First-principles data

* Hg<sub>2</sub>K<sub>4</sub>PoSe [I4<sub>1</sub>/amd]: r2SCAN+rVV10 G 12 GPa, Young's modulus (Y) 30 GPa
* Co<sub>6</sub>Fe<sub>6</sub>Ge<sub>6</sub>K [P-6]: r2SCAN average volume per atom 15.0 Å³ per atom
* BaY6ThON7 [P4/mmm]: r2SCAN+rVV10 formation energy -2.01 eV per atom
* B<sub>8</sub>Ba<sub>23</sub>O<sub>24</sub>Sb<sub>8</sub>Zn [P3m1]: HSEsol formation energy -2.42 eV per atom
* AlAsF<sub>4</sub>Hg<sub>3</sub>S [P3m1]: r2SCAN+rVV10 average volume per atom 18.7 Å³ per atom
* BiO<sub>4</sub>Sc [I4<sub>1</sub>md]: HSE06 calculated smallest direct band-gap energy E<sub>g</sub>,dir 1.40 eV, calculated band gap with SOC 1.44 eV
* DyYF6 [P321]: r2SCAN (remark: 4f moments left out) net magnetization 0.00 μB per atom
* ordered Mg<sub>0.75</sub>Cd<sub>0.25</sub>VF<sub>4</sub>(1 0 0) surface [Imm2]: r2SCAN+U surface energy per unit area 0.69 J/m²
* η-carbide-type Cu<sub>2</sub>OTi<sub>4</sub>: r2SCAN elongation of the crystal's equilibrium form 1, flatness of the minimum-surface-energy crystal shape 1, mean specific surface energy of the Wulff polyhedron 2.17 J/m², ΔE<sub>f</sub> (5 nm particle) -0.752 eV per atom, ECS sphericity 0.98
* KSnP [P63mc]: HSE06 calculated energy band gap 1.47 eV
* C<sub>3</sub>CuNb<sub>4</sub>Sb [P3m1]: r2SCAN average volume per atom 13.8 Å³ per atom
* CdGeIn<sub>10</sub>Se<sub>6</sub>Te<sub>12</sub> [P1]: r2SCAN+rVV10 average volume per atom 33.5 Å³ per atom